DFT results

DFT-PBEsol run on SrMg4O5 (C2/m) finished: shear sound speed (polycrystalline) = 4.244 km s⁻¹, θD from the mean sound velocity = 625.5 K
DFT-PBEsol run on PbSi3C3Sn (Pm), -1% biaxial strain in the (001) plane finished: softest optical mode frequency at q = 0 (negative if unstable) = 67.46 cm^-1
DFT (LDA) run on HfPt2S2Se4 (Cm) (remark: doubtful: it includes the strain energy of another functional's geometry) finished: E_form = -0.74 eV atom⁻¹
DFT-PBEsol run on Hf3ScN (Cmcm) finished: E_form = -0.77 eV atom⁻¹
HISS run on Ti2HfNi (P4/mmm) finished: theoretical VBM–CBM gap = 0.00 eV
PET-MAD-S 1.6 (machine-learned potential) run on YZrZn4 (F-43m) finished: vL (polycrystal) = 4.680 km s⁻¹, shear sound speed (polycrystalline) = 2.732 km s⁻¹, θD from the mean sound velocity = 348.1 K
DFT-r2SCAN run on Ga3AlN3As (P3m1) finished: softest optical mode frequency at q = 0 (negative if unstable) = 64.17 cm^-1
TASK run on Ga4AlP2Sb3 (R3m) finished: theoretical minimum direct band gap = 0.274 eV
DFT-r2SCAN run on FrAu2CuSe2 (C2/m) finished: average volume per atom = 32.4 Å³/atom
DFT-PBEsol run on SrCaZnN2 (I4mm) finished: polycrystalline shear modulus in the Voigt-Reuss-Hill approximation = 40.78 GPa, Young's modulus E in the Hill approximation = 104.3 GPa, elastic tensor component C11 = 137.3 GPa, elastic tensor component C12 = 34.64 GPa, elastic tensor component C13 = 43.72 GPa
DFT (LDA) run on PtNO2F6 (Cmmm) finished: electronic density of states near the Fermi level (within about 0.2 eV) = 0.713 states/eV per atom, spin polarization near EF = -66.46 %, maximum local spin moment = 0.491 μ_B
DFT-HSE06 run on Sc3SiO (P4/mbm) finished: E_form = -1.61 eV atom⁻¹
PET-OMat-S (machine-learned potential) run on ScNbMoGa (P4mm), +1% isotropic strain within the (110) plane finished: energy relative to the unstrained structure = 2.333 meV per atom, half-trace of the in-plane stress tensor (compression negative) = 2.037 GPa
DFT-r2SCAN run on In3GaAlSb5 (R3m) finished: E_form = -0.23 eV atom⁻¹
HSE06+BSE run on lanthanum arsenate (LaAsO4) (I4_1/amd) (remark: doubtful) finished: binding energy of the lowest Q = 0 exciton = 0.879 eV, BSE refractive index at 589 nm = 1.897
DFT (LDA) run on LaMg2Ag4 (I4/mmm) finished: theoretical VBM–CBM gap = 0.00 eV
PET-OMAD-S (machine-learned potential) run on YPt2Al3 (P6/mmm) finished: polycrystalline shear modulus in the Voigt-Reuss-Hill approximation = 68.42 GPa, Young's modulus E in the Hill approximation = 174.0 GPa, elastic tensor component C11 = 193.9 GPa, elastic tensor component C12 = 68.08 GPa, elastic tensor component C13 = 89.52 GPa, elastic tensor component C33 = 287.3 GPa
DFT-HSE06 run on InAlGa2As4 (I-4) finished: highest zone-center phonon frequency of the computed cell = 346.5 cm^-1, ΔE_mix vs. I-42m InGa3As4 and I-42m InAl3As4 = 1.526 meV per atom
rev-vdW-DF2 run on YRhF6 (R-3) (remark: doubtful: it relaxed to a cell whose proportions differ from the given one's by over 8%) finished: mh* (harmonic average over directions) = 4.303 mₑ
DFT-r2SCAN run on Ca2Pb3O8 (C2/m) finished: average volume per atom = 15.3 Å³/atom
DFT-r2SCAN run on ordered Ba0.25Sr0.75O (Pm-3m) finished: theoretical VBM–CBM gap = 2.92 eV
AM05 run on Sr2CdO3 (I4/mmm) (remark: without LO-TO splitting) finished: highest optical phonon frequency at Γ = 474 cm^-1
DFT-r2SCAN run on Ca2PtAuP2 (P-6m2), +1.5% isotropic strain within the (001) plane finished: out-of-plane strain ε⊥ for the (001) orientation = -1.203 %
HSE03 run on InPd (P6_3/mmc), in the InCu lattice (remark: without LO-TO splitting) finished: highest optical phonon frequency at Γ = 347 cm^-1